{"compound": "Ni2Ta9S6", "space_group": "P-62m", "system": "r2SCAN structure", "method": "LAK", "ρ₀λ product along a (constant mean free path approximation) [×10⁻¹⁶ Ω m²]": 143, "resistivity–mean free path product for transport along c, constant-λ approximation [×10⁻¹⁶ Ω m²]": 23.9, "ρλ product (constant mean free path, from the direction-averaged conductivity) [×10⁻¹⁶ Ω m²]": 53.7}